With DFT-r2SCAN, we obtain for 4H-zinc monosulfide (started as P63mc) (remark: doubtful: it includes the strain energy of another functional's geometry) an energy relative to the R3m (form 1) phase of 0.67 meV/atom.